Calculated properties

LDA run on planar-constrained hexagonal h-GaN with 33.3% of the cations replaced by In, clamped to the wurtzite phase's (0001) plane at 0% biaxial strain, one quasi-random Ga32In16N48 cell (remark: not checked against measurements) finished: energy difference from the wurtzite film, E − E_film(wurtzite) = 524.3 meV per formula unit
r²SCAN run on low-density amorphous InGaZnO₄ (5.53 g/cm³), O atom (bonded to 2 In, 1 Ga and 1 Zn at 1.84 to 2.45 Å), defect-free, quenched sample 5 (remark: such values missed their lab check; a learned potential made the glass) finished: nuclear quadrupole coupling constant C_Q of ¹⁷O = 3.48 MHz, quadrupolar asymmetry parameter ηQ = 0.80
HISS run on amorphous In-Zn-O (In:Zn = 1:3) containing one interstitial O₂ molecule, at a site beside a void where it rests at charge 0 as a triplet O2 molecule, with O bonded to no metal, and O bonded to Zn at 2.30 Å (remark: a learned potential made the glass; not checked against measurements, and a related check on crystals missed; one site in one model) finished: (0/2−) thermodynamic transition level below the conduction band edge = 0.93 eV, (0/−) thermodynamic transition level below the conduction band edge = 1.00 eV, (−/2−) thermodynamic transition level below the conduction band edge = 0.85 eV
transition-state theory on optB88-vdW//r²SCAN+rVV10 run on β-Si₃N₄(0001) slab carrying 6.0 OH and 6.0 NH surface groups per nm², reaction O-H* + Ru(tmm)(CO)3 → O-Ru(CO)3(tmm·H)* (Ru(tmm)(CO)3 = tricarbonyl(trimethylenemethane)ruthenium) at a full inhibitor layer of (dimethylamino)trimethylsilane (bound by SiMe3(NMe2) + H* → SiC3H9* + C2H7N; 2.0 per nm²), 1.50 nm² cell, gas at 10 Pa (remark: not checked against measurements; no saddle was found; the product can fall back, so it assumes a further step that takes 1 s; the products lie above the transition state; the slab has a lower form; with estimated vibrations) finished: log10(net TOF / s⁻¹) at 150 °C, without competing reactions = -33.8, log10(net TOF / s⁻¹) at 250 °C, without competing reactions = -30.0, log10(net TOF / s⁻¹) at 350 °C, without competing reactions = -27.5
PBEsol run on Pt lattice-matched in-plane to an Au(111) substrate (remark: the same calculation in r2SCAN+rVV10 missed its lab check on wetting; the program warned about an electronic state) finished: −E_ads per atom for the first monolayer, relative to free atoms (positive = bound) = 5.95 eV
DD-r²SCAN run on wurtzite AlN (P63mc), Ca on Al's site, net spin 1 μB at charge 0 and 0 μB at charge -1 (remark: such values missed their lab check) finished: Eem for electron capture at q = 0 (vertical, if radiative) = 4.19 eV, vertical defect-to-conduction-band transition energy, initial charge -1 = 5.91 eV, vertical emission energy for radiative capture of a hole by the defect in charge state -1 = 0.74 eV, vertical photoionization energy for hole emission from charge state 0 = 2.45 eV
HSE06-D3(BJ)//r²SCAN+rVV10 run on amorphous WO₃ with 4.1 × 10¹⁴ OH/cm² (model of W native oxide), reaction O-H* + Ru(tmm)(CO)3 → O-Ru(CO)3(tmm·H)* (Ru(tmm)(CO)3 = tricarbonyl(trimethylenemethane)ruthenium) at a full inhibitor layer of trimethoxy(propyl)silane (bound by Si(nPr)(OMe)3 + H* → SiC5H13O2* + CH4O; 2.0 per nm²), less one molecule per cell,, 1.46 nm² cell (remark: not checked against measurements; an unconfirmed saddle; one patch of a glass that a learned potential made) finished: ΔETS (vs. separated reactants) = -0.01 eV, reaction barrier from the adsorbed state = 0.86 eV, increase in TS energy caused by the inhibitor, relative to the uninhibited surface, each at its best site = -0.20 eV
rev-vdW-DF2 run on rearrangement of Ti(NH₃)I* into Ti(NH₂)(HI)* on the N/Ti termination of TiN(100) (remark: the barrier may be too low, as DFT didn't follow the whole path) finished: N–H distance in the transition state, breaking bond = 2.65 angstrom, I-H bond length in the transition state (forming bond) = 1.66 angstrom, TS imaginary mode frequency with a frozen slab (absolute value) = 356 cm^-1, total net Bader charge of the adsorbed species in the TS geometry = 0.54 e, zero-point energy correction to the forward activation energy = -0.24 eV